Formula  Symmetry  Method  Remark  Mixing enthalpy with respect to Pm Pb₃ZrTi₂O₉ and Pm Pb₃ZrSn₂O₉ [meV/atom]
Pb₃ZrTiSnO₉  Pm, No. 6  LAK  doubtful: it includes the strain energy of another functional's geometry  0.568